DFT results

Crystal; Space group; Case; Functional; Remark; γ_surf [J/m²]
(110)-oriented tetragonal AlCo2Si surface; P4/mmm, no. 123; 11.4 Å thick; DFT-r2SCAN; -; 2.07
(100)-oriented monoclinic Zr2Te surface; C2/m, no. 12; 22.8 Å thick; DFT (LDA); doubtful: it includes the strain energy of another functional's geometry; 0.92
(100)-oriented tetragonal Rh4WMg3 surface; I4/mmm, no. 139; 8.7 Å thick; DFT-HSE06; doubtful: it includes the strain energy of another functional's geometry; 1.93
Sr3Ga4; Immm; (100) surface, 10.7 Å film; DFT-r2SCAN; -; 0.85
TiZnGa; P63/mmc; (11-20) surface, 4.2 Å film; PET-MAD-S 1.6 (machine-learned potential); -; 1.40
(10-11)-oriented rhombohedral Ca4S3 surface; R-3m, no. 166; 10.2 Å thick; DFT (LDA); doubtful: it includes the strain energy of another functional's geometry; 1.13
(0001)-oriented rhombohedral AlGaP2 surface; R-3m, no. 166; 12.9 Å thick; DFT-r2SCAN; -; 1.63
(100)-oriented tetragonal VTiAs surface; P4/nmm, no. 129; 8.9 Å thick; DFT-HSE06; doubtful: it includes the strain energy of another functional's geometry; 2.18
(100)-oriented tetragonal NiIrCaP2 surface; I-4m2, no. 119; 9.9 Å thick; r²SCAN+rVV10; -; 1.29
(11-20)-oriented trigonal Bi2SrO6 surface; P-31m, no. 162; 8.4 Å thick; DFT-PBEsol; -; 1.02
(100)-oriented orthorhombic molybdenum borocarbide surface; Cmcm, no. 63; 7.7 Å thick; DFT-r2SCAN; -; 3.22
(111)-oriented cubic GaMg3 surface; Pm-3m, no. 221; 12.4 Å thick; DFT-r2SCAN; -; 0.60
(001)-oriented tetragonal In5ZnRh2 surface; P42/m, no. 84; 10.7 Å thick; PET-OMAD-S (machine-learned potential); -; 1.30
(110)-oriented B2 IrSc surface; Pm-3m, no. 221; 9.0 Å thick; DFT-r2SCAN; -; 2.00
MgPd6Ag5; Cmmm; (010) surface, 12.0 Å film; DFT-PBEsol; -; 1.44
(010)-oriented monoclinic CuLaBaS3 surface; P21/m, no. 11; 8.1 Å thick; DFT-PBEsol; -; 0.72
(001)-oriented orthorhombic lanthanum cobaltite surface; Pnma, no. 62; 10.8 Å thick; BEEF-vdW; doubtful: it includes the strain energy of another functional's geometry; 1.18
PdZn5; Amm2; (010) surface, 7.0 Å film; DFT-r2SCAN; -; 1.08
CaMg2PBi; P3m1; (11-20) surface, 8.9 Å film; DFT-r2SCAN; -; 0.66
(11-20)-oriented trigonal Co3RhRu2 surface; P3m1, no. 156; 7.9 Å thick; DFT-r2SCAN; doubtful; 2.59
(0001)-oriented rhombohedral lanthanum oxide surface; R-3c, no. 167; 10.3 Å thick; DFT-HSE06; -; 0.99
(10-10)-oriented hexagonal Os2B3 surface; P63/mmc, no. 194; 10.1 Å thick; PET-MAD-S 1.6 (machine-learned potential); -; 2.90
(11-20)-oriented rhombohedral Co2VSi3 surface; R3m, no. 160; 7.5 Å thick; HISS; doubtful: it includes the strain energy of another functional's geometry; 2.38
(100)-oriented orthorhombic GaY3Si3 surface; Imm2, no. 44; 9.7 Å thick; DFT-HSE06; doubtful: it includes the strain energy of another functional's geometry; 1.26
CuPdBiSe3; P212121; (001) surface, 6.7 Å film; DFT-r2SCAN; -; 0.26
(100)-oriented monoclinic ruthenium dioxide surface; C2/m, no. 12; 6.9 Å thick; vdW-DF-cx; doubtful: it includes the strain energy of another functional's geometry; 1.43
(010)-oriented monoclinic Ga2NP surface; Cm, no. 8; 3.5 Å thick; DFT-PBEsol; -; 0.49
(100)-oriented tetragonal TaHfVC3 surface; I4mm, no. 107; 6.3 Å thick; DFT-HSE06; doubtful: it includes the strain energy of another functional's geometry; 3.28
(101)-oriented tetragonal Ag3Pt2 surface; I4/mmm, no. 139; 8.3 Å thick; HISS; doubtful: it includes the strain energy of another functional's geometry; 1.16
(11-20)-oriented rhombohedral NbZr3N4 surface; R-3m, no. 166; 8.0 Å thick; PET-OMat-S (machine-learned potential); -; 2.21
(10-10)-oriented hexagonal Ga2Au3Pd3 surface; P-62m, no. 189; 12.2 Å thick; PET-MAD-S 1.6 (machine-learned potential); -; 1.25
Ti2NbRh3; P4/mmm; (110) surface, 6.2 Å film; HSEsol+SOC; doubtful: it includes the strain energy of another functional's geometry; 2.34